r2SCAN predicts that Sn2AuP2 (R-3m, No. 166) has a width of the central 80% of the occupied Au d states of 2.06 eV.
r2SCAN predicts that Sn4Au2P3 (R-3m, No. 166) has a width of the central 80% of the occupied Au d states of 2.13 eV.